First-principles data

Crystal  Symmetry  experimental value  Theory  Remark  Effective mass of electrons [m_e]
Pb3ZnS4  Amm2  -  LDA  doubtful: the gap is so narrow that the bands may be inverted  0.15
cubic PtRb2  Fm-3m  -  TPSS  -  0.61
rhombohedral HfHgN2  R-3m  -  r²SCAN  doubtful  0.41
tetragonal Cu2I4Zn  I-42m  -  PBEsol  -  0.21
cubic F6K2NaRh  Fm-3m  -  PBEsol  -  1.82
trigonal HgTe4Zn3  P3m1  -  PBEsol+U  -  0.07
monoclinic Al5As2Sb3  Cm  -  LDA  doubtful  0.39
PbSb2O6  C2/m  -  LDA+U  -  0.48
monoclinic Cd2Mg3S6Zn  Cm  -  r2SCAN+D4  -  0.22
Ga2SSe2  Imm2  -  r²SCAN  -  0.20
cubic BeO2  Pa-3  -  r2SCAN+D3(BJ)  -  1.71
monoclinic AuP3Si2Sr  P21/m  -  r²SCAN  -  0.54
Sn3P4  P-43m  -  LDA  -  0.27
rhombohedral CdK4P2  R-3m  -  LDA  -  0.26
monoclinic BrH4IRb6  C2/m  -  optB88-vdW  -  0.45
hexagonal AsCaCdH  P63mc  -  PBEsol  -  0.46
orthorhombic CaCs2S2  Ibam  -  LDA  -  0.32
tetragonal C4Si3Ti  P-4m2  -  PBEsol  -  0.37
AuAlS2  Ibam  -  rev-vdW-DF2  -  0.37
rhombohedral Mg4NaSb3  R-3m  -  r²SCAN  -  0.29
TlMgInI2Br4  C2  -  r²SCAN  -  0.86
rhombohedral CuGaS2  R-3m  CuGaS2 (I-42d): electron mass = 0.13 m_e (phase-shift-difference)  r²SCAN  -  0.31
monoclinic CuS4Sb  C2/c  -  LDA  doubtful: the gap is so narrow that the bands may be inverted  0.63
trigonal MgO6Zn5  P31m  -  LMBJ  -  0.37
tetragonal CuNa2RbSe2  I4mm  -  r²SCAN  -  0.33
Cs2SrMnI4Br2  I4/mmm  -  r²SCAN  doubtful  1.53
triclinic As3Ba3N8O6P3  P1  -  MGGAC  -  0.58
Li2CaMgCl6  R3  -  EV93  -  1.48
monoclinic Pb3S2Se2Sn  C2/m  -  r2SCAN+rVV10  doubtful: the gap is so narrow that the bands may be inverted  0.12
monoclinic Ca2S2Se3TeZn4  C2  -  MGGAC  -  0.24
rhombohedral Cs2O3Sn2  R-3m  -  r2SCAN+rVV10  -  0.30
Sr2Mg4BiSb3  Amm2  -  r²SCAN  doubtful  0.31